First-principles data

compound & symmetry & case & method & remark & result \\
\hline
Ba3SnO & Imma & - & r2SCAN + spin-orbit coupling & The undoped crystal's own electrons and holes change the coefficient by 10 μV/K or more up to 10¹⁹ per cm³ at 300 K, up to 10²⁰ at 600 K and up to 10²⁰ at 900 K, and the second set's often at heavier doping and lower temperature too. Those values hang on the gap, and on giving electrons and holes the same relaxation time. r2SCAN usually makes a gap too narrow. HSE06 gives these bands a gap of 0.02 eV & Seebeck tensor component S$_{aa}$ at 300 K without doping -6 uV/K; Seebeck tensor component S$_{aa}$ at 600 K without doping 23 uV/K; Seebeck tensor component S$_{aa}$ at 900 K without doping 22 uV/K; intrinsic Seebeck coefficient along the b axis at 300 K -2 uV/K; intrinsic Seebeck coefficient along the b axis at 600 K 26 uV/K; intrinsic Seebeck coefficient along the b axis at 900 K 26 uV/K \\
trigonal BiAlIrO$_{6}$ (bismuth aluminum iridium oxide) & P$\bar{3}$1c, trigonal & - & r2SCAN & - & mean on-site force constant Φ$_{ii}$ of Bi 120 N/m; mean on-site force constant Φ$_{ii}$ of Al 271 N/m; mean on-site force constant Φ$_{ii}$ of Ir 747 N/m; mean on-site force constant Φ$_{ii}$ of O 215 N/m \\
hexagonal As1 B1 Ca3 O3 & P6$_{3}$/mmc, hexagonal & electrons & r2SCAN + spin-orbit coupling & - & Seebeck coefficient at 300 K and a carrier concentration of 1e+18 cm⁻³ -486 uV/K; Seebeck coefficient at 300 K and a carrier concentration of 1e+19 cm⁻³ -309 uV/K; Seebeck coefficient at 300 K and a carrier concentration of 1e+20 cm⁻³ -180 uV/K; Seebeck coefficient at 300 K and a carrier concentration of 1e+21 cm⁻³ -75 uV/K \\
MAB phase manganese aluminum boride & Cmmm, orthorhombic & - & r2SCAN & - & √⟨u²⟩ per Cartesian component for Mn at 0 K 0.037 Å; √⟨u²⟩ per Cartesian component for Al at 0 K 0.047 Å; √⟨u²⟩ per Cartesian component for B at 0 K 0.054 Å \\